Simulation summary

## an SnS-type monolayer of SnTe, at +4% strain along the armchair axis with the other axis held, uniform polarization reversal at fixed lattice, at the transition state
r²SCAN+rVV10 results
remark: not checked against measurements
shortest Sn-Te distance (Sn with 5 neighbors): 2.88 Å
longest Sn-Te distance (Sn with 5 neighbors): 3.45 Å